Simulation summary

When Ti3VC2P2 (P-6m2) (P-6m2 order with 15% unlike pairs) is calculated with hybrid DFT (HSE06), the D(E) averaged from about 0.4 eV below to about 0.4 eV above EF is 0.321 states/eV per atom. We ran DFT-PBEsol on TaAl2 (Pnma) and found that its computed electronic band gap is 0.00 eV. We ran DFT (r2SCAN) on MgCd4S3Se2 (C2/m) and found that its ΔEf is -0.85 eV atom⁻¹. We ran DFT (r2SCAN) on Ag2In5 (C2/m) and found that its volume is 23.2 Å3/atom. When Ba4TaNbO9 (P3c1) is calculated with MACE-MPA-0 (machine-learned potential), the ΔEf is -2.96 eV atom⁻¹. We ran rMS-RPBEl on Rb2SBr4 (I4/mmm) (+4.5% [100]/[001] shear strain) (remark: doubtful) and found that its average electron effective mass is 1.09 m₀. When Cu2CdSnSeTe3 (Cm) is calculated with DFT-PBEsol, the D(E) averaged from about 0.4 eV below to about 0.4 eV above EF is 0.132 states/eV per atom. We ran PET-OMAD-S (machine-learned potential) on Ti5Mo4Ir (P4/mmm) and found that its C44 is 21.70 GPa, its νH is 0.414, its polycrystalline longitudinal sound velocity is 4.914 km/s, its transverse acoustic velocity vT in polycrystalline form is 1.883 km/s and its Debye temperature (elastic) is 257.3 K. We ran BEEF-vdW on Sc4P2Se3 (C2/m) and found that its orientationally averaged effective hole mass (harmonic average) is 0.414 m₀. When Al4PSb3 (R3m) is calculated with DFT-PBEsol, the volume is 27.0 Å3/atom. When Cr4Mg2CAs (P-3m1) is calculated with PET-OMat-S (machine-learned potential), the ΔEf is 0.25 eV atom⁻¹. When Nb3HfSi2Sn2 (P-6m2) is calculated with HSEsol, the D(E) averaged from about 0.4 eV below to about 0.4 eV above EF is 0.389 states/eV per atom.